DFT results

Task: estimate the r2SCAN+rVV10 result for the reaction Si-CH3 + CH3OH → Si-OCH3 + CH4 of one molecule with one Si-CH3 bond in hydrogenated amorphous silicon carbonitride (SiCN:H) with 39% H (modelled as Si36N22C28H54) (at one 1.87 Å bond picked as typical, with the attacked Si bonded to 1 N and 3 C, and the leaving C to 3 H and 1 Si at angles of 111°, 111° and 112° to the bond) (remark: the glass is a bond-switching model).
Answer: zero-point vibrational energy correction for the pre-reactive complex with respect to the separated molecule and glass 0.07 eV, change in zero-point energy from the isolated gas molecule and empty glass to the transition state -0.09 eV and vibrational zero-point term in the reaction energy (starting from the free molecule and the gas-free glass, ending with the by-product as free gas) -0.02 eV